Computed values

| Formula | System | Functional | Remark | Axial ⁹¹Zr hyperfine coupling b (A∥ = a + 2b) [MHz] |
|---|---|---|---|---|
| monoclinic ZrO2 | Sc_Zr-Ti_Zr associate, charge 0, spin 1/2, about C1 symmetry, nucleus: Zr with 7 O at 2.06 to 2.26 Å, 2.26 Å from the atom with the most spin | DD-PBE0 on HSE06 geometries | a lower, rearranged state exists; the isotropic part lacks core polarization | 0.42 |